Formula; Space group; Case; Theory; Remark; Result
PtAuAgZn; P4mm; (1 1 0) face, 8.1 Å slab; r2SCAN+SOC; doubtful; DOS within ~0.2 eV of E_F 0.360 states/eV per atom
VIrGa; P-62m; -; HISS; -; calculated VBM–CBM gap 0.00 eV
Sc5Al3N8; P4mm; neutral scandium monovacancy (site 3 of 4), simulation box of 32 atoms; optB88-vdW; doubtful; "total spin moment m_s of the cell 0.186 μ_B; highest spin moment of any atom 0.122 μ_B"
LaYNi2Ge4; Amm2; -; PBEsol; -; V/N 18.0 Å³/atom